| formula | case | theory | remark | result |
|---|---|---|---|---|
| a-SiO<sub>2</sub> surface at a coverage of 4.1 OH/nm² | band of the antisymmetric C-H stretch of CH3 bonded to N (mixed with the symmetric C-H stretch of CH3 bonded to C; antisymmetric C-H stretch of CH2 bonded to C and N; the lower in wavenumber of 2 such; one mode per cell) at the reacting site after the step (O)2Hf(NEtMe)2* + H2O → (O)2Hf(NEtMe)(OH)* + HNEtMe (earlier: Hf(NEtMe)4 binds at O-H and loses NEtMe as HNEtMe, then the grafted group loses NEtMe as HNEtMe to another O-H), cell area 1.5 nm² | r2SCAN+rVV10 | such values missed their lab check in r2SCAN+rVV10; one small patch, and a learned potential made the glass; the product may have lower forms | harmonic normal-mode frequency 3016 cm-1; 0→1 transition wavenumber (Morse oscillator estimate) 2883 cm-1 |
| Ru(0001) surface with a (2×2) overlayer of O in hcp hollows at 0.25 ML coverage | band of the rock of CH3 bonded to Ru (the lower in wavenumber of 2 such; one mode per cell) at the reacting site after the step InMe3 → InMe2* + Me*, cell area 1.0 nm² | GGA-PBEsol | such values missed their lab check in r2SCAN+rVV10; another conformer than in r2SCAN+rVV10; the product may have lower forms | harmonic normal-mode frequency 577 cm-1 |